Simulation summary

Formula	Symmetry	Method	Result
monoclinic PtMoO₄	C2/c, monoclinic	r2SCAN+U	magnetic moment 0.00 μB/atom
monoclinic Mo₃O₂S₄	Cm, monoclinic	the study of doping limits (r2SCAN+rVV10, against HSE06's band edges)	p-type doping limit above the valence-band top -1.48 eV; n-type doping limit below the conduction-band bottom -0.90 eV
Cd2SnGeN4	Pmn21	r2SCAN+rVV10	calculated band gap 0.19 eV
rhombohedral Nb₂Mo₂Al	R3̄m, rhombohedral	r2SCAN meta-GGA	calculated band gap 0.00 eV